DFT results

- R-3m CuRhO2(01-12) on Fm-3m MgO(100): r²SCAN+rVV10 with HSE06 band edges band offset VBM(CuRhO2) − VBM(MgO) 1.91 eV, band offset CBM(CuRhO2) − CBM(MgO) -2.50 eV
- B1 NaH(100)/tetragonal La2O2Te(103): r²SCAN+rVV10 with HSE06 band edges band offset VBM(NaH) − VBM(La2O2Te) -1.44 eV, band offset CBM(NaH) − CBM(La2O2Te) 0.84 eV
- cubic ZnTe(110)/chalcopyrite CuAlTe2(110), fit 2: r²SCAN+rVV10 (remark: this method missed its lab check) band offset VBM(ZnTe) − VBM(CuAlTe2) -0.32 eV, band offset CBM(ZnTe) − CBM(CuAlTe2) -0.30 eV
- trigonal InSiTe3(0001)/trigonal CaO2H2(0001): r²SCAN+rVV10 with HSE06 band edges band offset VBM(InSiTe3) − VBM(CaO2H2) 0.57 eV, band offset CBM(InSiTe3) − CBM(CaO2H2) -4.70 eV
- tetragonal NiF2(100)/orthorhombic LaOS(201): r²SCAN+rVV10 with HSE06 band edges band offset VBM(NiF2) − VBM(LaOS) -3.28 eV, band offset CBM(NiF2) − CBM(LaOS) 0.20 eV
- Pnma SrTa2O6(001) on Pa-3 SrN2O6(110): r²SCAN+rVV10 with HSE06 band edges band offset VBM(SrTa2O6) − VBM(SrN2O6) 0.72 eV, band offset CBM(SrTa2O6) − CBM(SrN2O6) -0.26 eV
- cubic CdS(110)/hexagonal WSe2(0001): r²SCAN+rVV10 with HSE06 band edges band offset VBM(CdS) − VBM(WSe2) -1.29 eV, band offset CBM(CdS) − CBM(WSe2) -0.60 eV [experiment: the interface of WSe2 with CdS (wurtzite): valence band offset = 0.6 eV (WSe2's edge is the higher, textured CdS(0001) film on WSe2(0001), photoemission)]
- tetragonal AgAlSe2(103)/tetragonal AgInSe2(103): r²SCAN+rVV10 (remark: not checked against measurements) band offset VBM(AgAlSe2) − VBM(AgInSe2) -0.34 eV, band offset CBM(AgAlSe2) − CBM(AgInSe2) 1.08 eV
- cubic TiPtSn(110)/monoclinic TiS3(001): r²SCAN+rVV10 with HSE06 band edges band offset VBM(TiPtSn) − VBM(TiS3) 0.19 eV, band offset CBM(TiPtSn) − CBM(TiS3) 0.31 eV
- I-42d CuAlTe2(001) on F-43m CdS(100), fit 2: HSE06 (remark: not checked against measurements) band offset VBM(CuAlTe2) − VBM(CdS) 1.77 eV, band offset CBM(CuAlTe2) − CBM(CdS) 1.77 eV
- rhombohedral BaTiO3(11-20)/cubic AlAs(110): r²SCAN+rVV10 with HSE06 band edges band offset VBM(BaTiO3) − VBM(AlAs) -3.56 eV, band offset CBM(BaTiO3) − CBM(AlAs) -1.88 eV
- orthorhombic InGaN2(010) [wurtzite (10-10)]/orthorhombic ZnSiN2(010): r²SCAN+rVV10 with HSE06 band edges band offset VBM(InGaN2) − VBM(ZnSiN2) 0.22 eV, band offset CBM(InGaN2) − CBM(ZnSiN2) -3.07 eV
- β-BiF3(010)/tetragonal HgCdTe2(001) [zincblende (100)]: r²SCAN+rVV10 with HSE06 band edges band offset VBM(BiF3) − VBM(HgCdTe2) -4.39 eV
- rhombohedral MoS2(0001)/orthorhombic PbO(100): r²SCAN+rVV10 with HSE06 band edges band offset VBM(MoS2) − VBM(PbO) 0.07 eV, band offset CBM(MoS2) − CBM(PbO) -1.41 eV
- kesterite-type Cu2ZnGeTe4(001)/B1 MgO(100): r²SCAN+rVV10 with HSE06 band edges band offset VBM(Cu2ZnGeTe4) − VBM(MgO) 1.90 eV, band offset CBM(Cu2ZnGeTe4) − CBM(MgO) -4.40 eV
- chalcopyrite-type ZnSnSb2(100)/rhombohedral CuAlO2(01-12): r²SCAN+rVV10 with HSE06 band edges band offset VBM(ZnSnSb2) − VBM(CuAlO2) 1.37 eV, band offset CBM(ZnSnSb2) − CBM(CuAlO2) -1.76 eV